Compound; Case; Functional; Remark; Result
a-SiO2 slab with 4.1 surface OH per nm²; reaction O-H* + SiPh(OMe)3 → O-SiPh(OMe)2* + MeOH (SiPh(OMe)3 = trimethoxy(phenyl)silane), 1.45 nm² cell; r2SCAN+rVV10; "one patch of a glass that a learned potential made; the slab has a lower form"; interatomic distance across the newly formed Si–O bond in the relaxed product 1.62 Å
a-Al2O3 slab with 7.2 surface OH per nm²; reaction O-H* + SiH3Cl → O-SiH2Cl* + H2, 1.11 nm² cell; r2SCAN+rVV10; "one patch of a glass that a learned potential made; other bonds change too; the slab has a lower form"; interatomic distance across the newly formed Si–O bond in the relaxed product 1.74 Å
Si(100)-(2×1) slab fully H-capped at the dimers, one H per dimer atom; etch step (*Si)2(*SiH)SiH + H2O(g) + NH3(g) → (*Si)2(*SiH)Si(OH) + H2(g) + NH3(g) (H2O replacing H, with NH3 as the proton's relay), 1.18 nm² cell; r2SCAN+rVV10; -; new silicon–oxygen bond length in the product 1.66 Å
Si0.5Ge0.5(100)-(2×1), with one H on each dimer atom; etch step (*Ge)(*GeH)(*Si)Si(OH) + H2O(g) → (*Ge)(*Si)Si(OH)2 + *GeH2 (H2O breaking the Si-Ge dimer bond), at the Si that starts bonded to O at 1.66, Si at 2.36, Ge at 2.40 and Ge at 2.46 Å, whose 2.46 Å bond breaks, 1.22 nm² cell; r2SCAN+rVV10; one random arrangement of the alloy; "interatomic distance between the newly bonded Si and O atoms in the product 1.65 Å; interatomic distance between the newly bonded Ge and H atoms in the product 1.53 Å"
hydroxylated monoclinic HfO2(-111), with 2.3 terminal OH and 2.3 bridging OH per nm²; reaction O-H* + SiMe3(OMe) → O-SiMe3* + MeOH (first ligand exchange), 1.31 nm² cell; r2SCAN+rVV10; -; interatomic distance of the newly created Si-O bond in the reaction product 1.63 Å
GaN(0001) with 75% of the surface Ga atoms bearing OH and 25% bearing H2O; reaction O-H* + SiMe3(NMe2) → O-SiMe3* + HNMe2 (SiMe3(NMe2) = (dimethylamino)trimethylsilane), 1.05 nm² cell; r2SCAN+rVV10; "the polar slab has an unscreened field; the slab has a lower form"; interatomic distance across the newly formed Si–O bond in the relaxed product 1.64 Å
β-Si3N4(0001) with surface group densities of 6.0 nm⁻² for NH2 and 6.0 nm⁻² for NH; "etch step (*N)2(*NH)SiF + H2O(g) → (*N)2SiF(OH)···*NH2 (H2O adding across the Si-N back bond (to *NH); biaxially strained by +4%), 1.62 nm² cell"; r2SCAN+rVV10; -; "interatomic distance between the newly bonded Si and O atoms in the product 1.73 Å; interatomic distance between the newly bonded N and H atoms in the product 1.02 Å"
amorphous InGaZnO4 with 6.9 OH per nm²; reaction O-H* + SiHCl3 → O-SiHCl2* + HCl (first ligand exchange), 1.16 nm² cell; r2SCAN+rVV10; one patch of a glass that a learned potential made; Si–O interatomic distance for the new bond in the product structure 1.58 Å
4H-SiC(0001), with one H on each top Si atom; etch step (*C)3SiH + H2O(g) → (*C)3Si(OH) + H2(g) (H2O replacing H), 0.98 nm² cell; r2SCAN+rVV10; on the hexagonally stacked one of this polytype's two terraces; interatomic distance between the newly bonded Si and O atoms in the product 1.65 Å